Q: What does r2SCAN+rVV10 give for the reaction Cl(g) + H* → HCl(g) (abstraction by a radical) at a surface Si atom on Si(111) with hydrogen termination (in-plane supercell area of 1.15 nm²) (remark: other bonds change too)?
A: The change in the cell's outward dipole (after the step, with any gaseous product gone, from the surface before the step) is -0.01 e Å.